First-principles data

δ-Ni$_2$Si(100) slab with one atom of its terminating Ni plane replaced by Ti, axes b < a < c by RPBE on rescaled rev-vdW-DF2 geometries (remark: the same calculation in rev-vdW-DF2 missed its lab check on pure metals; the clean slab may be magnetic) → substitution energy (Ti taken from solid Ti, Ni returned to ferromagnetic solid Ni) 0.12 eV
gaseous bis(ethylcyclopentadienyl)ruthenium (Ru(EtCp)2), C atom (bonded to H, 2 C and Ru; the lower in binding energy of 2 such; one of 4 alike), isolated molecule by RPBE ΔSCF on r2SCAN+rVV10 geometries (remark: its lab check passed, but lacked some of these elements) → core-level C 1s binding energy (from the vacuum level, calibrated to one measured line) 289.69 eV, core-level C 1s binding-energy shift (relative to C bonded to 4 H in gaseous CH4) -1.15 eV
β-Si$_3$N$_4$(0001) surface with 6.0 NH$_2$/nm² and 6.0 NH/nm², reaction N-SiH2(NHtBu)* + NH3 → N-SiH2(NH2)* + tBuNH2 (co-reactant's ligand exchange; following N-H* + SiH2(NHtBu)2 → N-SiH2(NHtBu)* + tBuNH2; the grafted Si is bonded to one NH of the surface), 1.50 nm² cell by transition-state theory on ωB97M-V//r2SCAN+rVV10 with a CCSD(T) cluster correction (remark: r2SCAN+rVV10 missed its lab check on barriers) → log10 of the rate constant of crossing the barrier in s⁻¹ (from the adsorbed state, 300 °C) -1.9, log10 of the rate constant of crossing the barrier in s⁻¹ (from the adsorbed state, 400 °C) 0.1
reaction MoOCl4(g) → Mo(s) + 2 Cl2(g) + 1/2 O2(g) by ωB97M(2) with measured sublimation enthalpies (remark: the same calculation in ωB97M-V missed its lab check) → reaction enthalpy at 298 K 6.05 eV
SiH2Cl2 adsorbed on Ni/Si-terminated NiSi(111) precovered with 1.9 (Cp) per nm², 1.54 nm² cell by RPBE//rev-vdW-DF2 (remark: the same calculation in rev-vdW-DF2 missed its lab check on clean surfaces; an adsorbed state may be short-lived) → adsorption energy (negative if bound) 0.20 eV
aminated monoclinic HfO2(001), with 3.8 bridging NH2 and 3.8 bridging OH per nm², band of the O-H stretch of hydrogen-bonded OH bonded to two Hf (4 modes per cell), 1.1 nm² cell by rev-vdW-DF2 → mean length of the stretching bonds 1.012 Å
TiSi$_2$ in Fddd, no. 70, point defect Sn$_{\mathrm{Ti}}$ by r2SCAN meta-GGA → Bader charge of Sn 0.22 e, magnetic moment of Sn 0.0 μB, relaxation volume 11.5 Å³, shortest Sn-Si distance 2.74 Å, shortest Sn-Ti distance 3.18 Å
Nb in Im$\bar{3}$m, no. 229, C at a vacancy trap site, C next to 6 Nb by r2SCAN meta-GGA → shortest C-Nb distance 2.10 Å, distance of C from the nearest ideal Nb site (an occupied one) 1.55 Å, distance of C from the nearest vacated Nb site 3.9 Å
shorted capacitor of polar (Pca21) Hf0.5Zr0.5O2 (001) on Ti-ended TiN(111) and under W(110), 8 cation planes thick, ordered alloy, rock-salt TiN and bcc W strained to fit the film, abrupt single-domain model, polarization counted from cubic fluorite, polarized toward the top interface by LDA on r2SCAN+rVV10 geometries (remark: the same calculation in HSE06 missed its lab check) → electron barrier (interface that the polarization points away from) 0.90 eV, electron barrier (interface that the polarization points toward) 1.54 eV, hole barrier (interface that the polarization points away from) 3.11 eV, hole barrier (interface that the polarization points toward) 2.47 eV
gaseous Mo(C2H4)(CO)2, name: dicarbonyl(ethylene)molybdenum by ωB97M-V//ωB97X-D3(BJ) (remark: not checked against measurements; a ground state's spin is unsure) → adiabatic ionization energy 6.99 eV
hydrogenated amorphous carbon (a-C:H) with 36% H (modelled as C96H54), one HF molecule by transition-state theory on rev-vdW-DF2 on r2SCAN+rVV10 geometries (remark: not checked against measurements; the glass is a bond-switching model; may hold only below about 10^2 Pa; uncertain by an order of magnitude or more; a real film may be far more permeable) → log10 of the permeability in mol/(m s Pa) (dilute gas, 25 °C, median over 5 cells) -28.3
fcc Rh Σ3(111)[1$\bar{1}$0] symmetrical tilt grain boundary with Co solute, one solute atom per 0.75 nm² by r2SCAN meta-GGA (remark: only its sign was checked against measurements; the host has moments that may be an artifact) → Rice-Wang change in the work of separation per solute atom (negative if embrittling) (solute at its most stable site on either fracture surface) -0.20 eV, change in the work of separation per area (solute at its most stable site on either fracture surface) -0.04 J/m²
Cu$_2$O(100) with 5.6 bridging OH/nm² (model of native copper oxide), reaction HfCl4 → HfCl3* + Cl* at a full inhibitor layer of 3-hexyne (bound by hexyne + H* → C6H11*; 2.8 per nm²), less one molecule per cell,, 1.43 nm² cell, gas at 10 Pa by transition-state theory on rev-vdW-DF2//r2SCAN+rVV10 (remark: not checked against measurements; from a constrained structure, not a true saddle; the product can fall back, so it assumes a further step that takes 1 s; with estimated vibrations) → log10 of the net rate per site in s⁻¹, ignoring competing reactions (150 °C) 2.9, log10 of the net rate per site in s⁻¹, ignoring competing reactions (250 °C) 0.0, log10 of the net rate per site in s⁻¹, ignoring competing reactions (350 °C) -2.0
Ru(0001) slab with an ordered (2×2) overlayer of O adatoms in threefold hcp positions (¼ monolayer), In atom (bonded to 3 Cl, and to 3 Ru of the surface) of intact adsorbed InCl3, coverage 0.99 per nm² by RPBE ΔSCF on r2SCAN+rVV10 geometries (remark: not checked against measurements; partly dissociated, with a bond stretched by over 18%; at best metastable, as a reacted form is lower) → core-level In 3d5/2 binding-energy shift (relative to In bonded to 3 Cl in gaseous InCl3, after adding the adsorbate-free surface's work function) -3.86 eV
single Mo dopant replacing a host atom 4.1 Å under the Cu(111) surface by rev-vdW-DF2 (remark: this method missed its lab check on pure metals) → substitution energy (Mo taken from solid Mo, Cu returned to solid Cu) 1.85 eV
a free-standing (101) film of 4 cation layers cut from polar orthorhombic (Pca21) ZrO2, polar axis c, with 1 × (OH⁻ added on the positive face and H⁺ added on the negative face) per 37 Å² cell by one-shot HSE06 on r2SCAN+rVV10 orbitals and geometries (remark: not checked against measurements; sensitive to the arrangement of H; the k-mesh can miss a band edge) → electron affinity (from the bulk band edge, polarization's positive face) 1.50 eV, electron affinity (from the bulk band edge, polarization's negative face) 1.70 eV
Si$_{0.5}$Ge$_{0.5}$(100)-p(2×2) (clean, asymmetric-dimer model), Si atom (in Cl2HSi; bonded to H and 2 Cl, and to Ge of the surface) of reacted SiHCl3 (split into Cl2HSi (on Ge) and Cl (on Si)), coverage 0.82 per nm² by HSE06 ΔSCF on r2SCAN+rVV10 geometries (remark: not checked against measurements; one random arrangement of the alloy; other products may be lower) → core-level Si 2p3/2 binding-energy shift (relative to Si bonded to H and 3 Cl in gaseous SiHCl3) -2.87 eV
amorphous InZnO_x (In/Zn = 2/1), O atom (bonded to 4 In; 3.67 Å from the defect) at an O vacancy holding one H (charge +1; as H on metal; the missing O was bonded to 3 In and 1 Zn; nearest metals Zn at 2.2 Å, In at 2.2 Å, In at 2.3 Å, In at 2.3 Å and Zn at 3.4 Å) by LAK on r2SCAN geometries (remark: such values missed their lab check; a learned potential made the glass) → quadrupole coupling C_Q of ¹⁷O 3.51 MHz
(10$\bar{1}$4) surface of MgCl$_2$, reaction Mg* + TMEDA(g) → Mg(TMEDA)* (TMEDA = tetramethylethylenediamine) at a top Mg atom (originally bonded to 5 Cl), 1.56 nm² cell by rev-vdW-DF2//r2SCAN+rVV10 (remark: not checked against measurements) → reaction energy of the ligand's uptake -1.46 eV
hydroxylated (101) surface of α-cristobalite SiO$_2$ with 4.9 single silanol groups nm⁻², etch step (*O)2SiF2 + HF(g) → (*O)SiF3 + *OH (HF breaking the Si-O back bond, with a neighbouring group of the surface as the proton's relay; once the site has reacted with 1 HF), 1.63 nm² cell by HSE06-D3(BJ)//r2SCAN+rVV10 (remark: r2SCAN+rVV10 missed its lab check on barriers) → activation barrier (from the adsorbed state) 1.71 eV, transition-state energy (relative to the separated reactants) 1.16 eV, reverse barrier 1.55 eV
WGe$_2$ in Pnma, no. 62, r2SCAN structure, axes b < a < c by LAK → ballistic conductance per area (across the (111) plane) 0.100 ×10¹⁵ S/m²
amorphous In2O3, O atom (bonded to 3 In; 3.77 Å from the defect) at interstitial H (charge -1; as H on metal; nearest metals In at 1.8 Å, In at 2.3 Å, In at 2.5 Å, In at 2.5 Å and In at 3.2 Å) by HSE06 on r2SCAN geometries (remark: such values missed their lab check; a learned potential made the glass; usually not the lowest form at this charge) → quadrupole coupling C_Q of ¹⁷O 5.65 MHz
(001)Si/SiO$_2$ structure (model no. 2), O atom (bonded to 2 Si at 1.57 to 1.81 Å with an angle of 158°; 2.2 Å from the defect's centre; 2.1 Å into the amorphous SiO2 from the interface) at interstitial H (charge -1; 3.8 Å into the amorphous SiO2 from the interface) in a stack by PBEsol ΔSCF on HSE06 geometries (remark: atoms' shifts narrowly missed their lab check; one small model of the interface) → core-level O 1s binding-energy shift (relative to the mean line inside the amorphous SiO2 without the defect) -2.43 eV, initial-state part of the O 1s shift (relative to the mean line inside the amorphous SiO2 without the defect) -1.81 eV, final-state (screening) part of the O 1s shift (relative to the mean line inside the amorphous SiO2 without the defect) -0.62 eV
B-Nb2O5 in C2/c, interstitial Mo, with the pure elements as reservoirs by HSE06 hybrid DFT (remark: a lower state may be missing; the guest may have taken a host atom's site; a hybrid suits this metal reservoir poorly; not checked against measurements) → formation energy with Fermi level in mid gap -3.98 eV, most stable charge with Fermi level in mid gap 5 e, formation energy with Fermi level at valence band top (charge +5) -14.40 eV
gaseous WHF2⁺, triplet, cation of: difluorohydridotungsten by ωB97X-D3(BJ) → zero-point energy 0.296 eV
HF-treated TiO$_2$ anatase (101) (bare before treatment, 3.4 HF/nm² adsorbed), removal of one surface atom as TiF4(g), 1.16 nm² cell by rev-vdW-DF2//r2SCAN+rVV10 (remark: not checked against measurements; a rebuilt layer, which a real surface needn't reach; an upper bound) → removal energy (at the easiest site found, with any ligands taken from the surface) 4.27 eV
protonolysis reaction TiF$_4$(g) + HCl(g) → TiClF$_3$(g) + HF(g) by transition-state theory with Eckart tunneling on r2SCAN-D4//ωB97X-D3(BJ) (remark: the same calculation in ωB97M-V missed its lab check on rates) → log10 of the rate constant in cm³ molecule⁻¹ s⁻¹ (100 °C, high-pressure limit) -17.8, log10 of the rate constant in cm³ molecule⁻¹ s⁻¹ (200 °C, high-pressure limit) -16.7, log10 of the rate constant in cm³ molecule⁻¹ s⁻¹ (300 °C, high-pressure limit) -15.9, log10 of the rate constant in cm³ molecule⁻¹ s⁻¹ (400 °C, high-pressure limit) -15.4
gas-phase dissociation GeF4(NMe3) → GeF4 + NMe3 by PBE0-D3(BJ)//ωB97X-D3(BJ) (remark: not checked against measurements) → bond dissociation energy at 0 K 0.93 eV
aqueous Ge–S oxidation reaction between H$_2$O$_2$ and the GeH$_2$(OH)–SGeH$_3$ molecular cluster model of GeS$_2$, 3 further explicit waters, etchant at 1 mol/L, multistep oxidation by ωB97M-V/SMD//B3LYP-D4 (remark: this method missed its lab check) → Gibbs energy of the product complex relative to the separated reactants (25 °C) -159.0 kJ/mol
silicon on the scandium sublattice at the (113)[1$\bar{1}$0] symmetric tilt CSL boundary (Σ = 11) in the L1_2 phase of Al$_3$Sc, substituting for Sc 2.6 Å from the boundary plane, one solute atom per 1.11 nm² by r2SCAN meta-GGA (remark: not checked against measurements) → segregation energy from a substitutional site in bulk Al3Sc (negative if bound) -0.36 eV
polar orthorhombic (Pca21) HfO2 with Gd on 6.25% of the cation sites and Ta on 6.25% of the cation sites, stress-free, one quasi-random Hf28Gd2Ta2O64 cell by r2SCAN+rVV10 → mean Born effective charge of Gd 4.05 e, mean Born effective charge of Hf 5.22 e, mean Born effective charge of Ta 6.19 e, mean Born effective charge of O -2.60 e
reactant complex of the gas-phase reaction RuCp2 + Si(OH)3(Si(OH)3) → Ru(Si(OH)3)Cp + Si(OH)3(cyclo[CHCHCHCHCH]), singlet; second reactant: a molecular model of an oxygen vacancy, which is an Si-Si bond; surface modeled: silica by ωB97X-D3(BJ) → entropy at 298 K and 1 bar relative to the separated reactants -172.7 J/(mol K), total Hirshfeld charge on the first reactant's atoms 0.12 e